According to HISS, a Si dangling bond with three N back-bonds where Sb replaces the Si, near the Si₃N₄/Al₀.₂₅Ga₀.₇₅N interface on the polar faces (5.1 Å deep in a-Si₃N₄ on N-face Al₀.₂₅Ga₀.₇₅N (0001̄), interface 2) (remark: one site in one model; its depth differs with its charge; not checked against measurements) has a passivation reaction energy (negative if exothermic) exchanging atoms with rhombohedral Sb and Si (Fermi level at mid-gap of Al0.25Ga0.75N) of 1.84 eV.